DFT results

Formula & Space group & Case & Method & Remark & Result \\
\hline
NaLaTi2O6 & I-42m & at 4 GPa & PBEsol & - & mean atomic volume 11.2 Å³/atom \\
GaAlNP & P3m1 & at 3 GPa & PBEsol0 & doubtful: the run may have ended in a false, metastable or unconverged electronic or spin state & calculated energy gap 0.80 eV \\
CoPdGe & P3m1 & - & r2SCAN & doubtful: it includes the strain energy of another functional's geometry & enthalpy of formation 0.08 eV/atom \\
In2GaAlS6 & Cm & +1% biaxial strain in the (010) plane & PBEsol & - & calculated min. direct gap 1.563 eV \\
Nb2GeS & Imm2 & - & PBEsol & - & enthalpy of formation -0.77 eV/atom \\
InGa2Al2N5 & R3m & -2.4% biaxial strain in the (11-20) plane & PET-OMat-S (machine-learned potential) & - & E_strain 16.48 meV atom⁻¹; avg. in-plane stress (+ = tension) -9.154 GPa \\
PrCr12C6 & R-3m & - & PBE & - & enthalpy of formation -0.02 eV/atom \\
MgZnGeO4 & Imma & -1% uniaxial strain along [100] & PBEsol & - & a-axis length 5.815 Å; b-axis lattice constant 5.891 Å; lattice constant c 8.615 Å; D_calc 5.094 g/cm³; nearest-neighbor distance averaged over all atoms 1.935 Å; shortest center-to-vertex distance in the O coordination polyhedron 1.875 Å \\
K2WAgF6 & Fm-3m & - & CHGNet 0.3.0 (machine-learned potential) & - & mean atomic volume 19.0 Å³/atom \\
BiTaS2Se2 & P3m1 & at 3 GPa & PBE+D3(BJ) & - & mean atomic volume 21.0 Å³/atom \\
Ti5Si3C & P63/mcm & - & PBEsol & - & a-axis length 7.410 Å; lattice constant c 5.105 Å; D_calc 4.591 g/cm³; nearest-neighbor distance averaged over all atoms 2.382 Å; shortest center-to-vertex distance in the C coordination polyhedron 2.143 Å; maximum distance from C to its first-shell neighbors 2.143 Å \\
W4SSe6Te & Cm & - & PET-OMat-S+D3(BJ) (machine-learned potential) & without LO-TO splitting & highest optical phonon frequency at Γ 390 cm⁻¹ \\